When NiBe (Pm-3m) is calculated with DFT-PBE, the net moment is 0.00 μB/atom.
We ran DFT-PBE on Ru2B (Pnnm) and found that its net moment is 0.00 μB/atom.
When CuAuBr4 (C2) is calculated with r²SCAN+D4, the net moment is 0.00 μB/atom.
We ran DFT-PBE on UMgSn (P4/nmm) and found that its net moment is 1.22 μB/atom.
When Mn6Fe3Se10 (C222) is calculated with DFT-r2SCAN (remark: the magnetic order is undecided), the net moment is 0.32 μB/atom.
We ran r²SCAN+D4 on γ-silver sulfide iodide and found that its net moment is 0.00 μB/atom.
We ran r²SCAN+U+rVV10 on MgCrO3 (Pc) (remark: the magnetic order is undecided) and found that its net moment is 0.40 μB/atom.
We ran DFT-PBE on ThAgTl (P6_3mc) and found that its net moment is 0.00 μB/atom.
We ran DFT-r2SCAN on Co3AgN (Pm-3m) and found that its net moment is 1.01 μB/atom.
When europium(II) sulfate (P-3m1) is calculated with DFT-r2SCAN (remark: the magnetic order is undecided), the net moment is 1.17 μB/atom.
When FeCoSi (P63/mmc) is calculated with DFT-r2SCAN, the net moment is 1.09 μB/atom.
We ran DFT-r2SCAN on Rb2NiH2 (I4/mmm) and found that its net moment is 0.00 μB/atom.
When Cu2CrSe4 (I-42m) is calculated with DFT-PBE, the net moment is 0.00 μB/atom.
We ran r²SCAN+rVV10 on Cd2AuInTe4 (I-42m) and found that its net moment is 0.00 μB/atom.
When Sr5Mn3As2F10 (Cm) is calculated with r²SCAN+U (remark: the magnetic order is undecided), the net moment is 0.25 μB/atom.
We ran DFT-r2SCAN on Ti2Ru2Rh4B (Imm2) and found that its net moment is 0.00 μB/atom.
When BaIn2O4 (P21/m) is calculated with DFT-r2SCAN, the net moment is 0.00 μB/atom.
When La2Bi2Ti3O12 (Fmm2) is calculated with DFT-r2SCAN, the net moment is 0.00 μB/atom.
When Hf6Ni7Be16 (Fm-3m) is calculated with DFT-r2SCAN, the net moment is 0.00 μB/atom.
When potassium hexafluororhodate(IV) (P-3m1) is calculated with DFT-r2SCAN, the net moment is 0.00 μB/atom.
When RbBrCl2 (Cccm) is calculated with DFT-r2SCAN, the net moment is 0.00 μB/atom.
We ran DFT-r2SCAN on Th3Zn2Sn4 (I-42d) and found that its net moment is 0.00 μB/atom.
When DyRhSi (I4_1md) is calculated with DFT-r2SCAN (remark: 4f moments left out), the net moment is 0.00 μB/atom.
We ran r²SCAN+rVV10 on NaCaNi4As4 (P4/nmm) and found that its net moment is 0.00 μB/atom.
We ran DFT-PBE on cubic cesium silver bismuth iodide and found that its net moment is 0.00 μB/atom.
We ran r²SCAN+U on Mg8Mn3O11 (R-3m) and found that its net moment is 0.00 μB/atom.
When Lu2AuO2Br3 (P-1) is calculated with DFT-r2SCAN, the net moment is 0.00 μB/atom.
When Li3Nd2LuSe4S2 (P-3m1) is calculated with DFT-r2SCAN (remark: 4f moments left out), the net moment is 0.00 μB/atom.
When Ti3Ni4Al (Im-3m) is calculated with DFT-PBE, the net moment is 0.00 μB/atom.
We ran DFT-r2SCAN on AcMnO3 (Pm-3m) and found that its net moment is 0.80 μB/atom.
When sodium tetrachloroferrate (P2_12_12_1) is calculated with r²SCAN+U+rVV10, the net moment is 0.00 μB/atom.
When NaLuHf2O6 (R3) is calculated with r²SCAN+rVV10, the net moment is 0.00 μB/atom.